Simulation summary

Be2AlGaSi2N6 [P1]
functional: GGA-PBEsol
static ε_r: 9

Al2InN4Sc [R-3m]
functional: r²SCAN+D3(BJ)
static ε_r: 27

In2SSe3Zn [Cm]
functional: GGA-PBEsol
remark: doubtful
static ε_r: 11

AlMnSi [I4mm]
functional: GGA-PBEsol
remark: doubtful
static ε_r: 45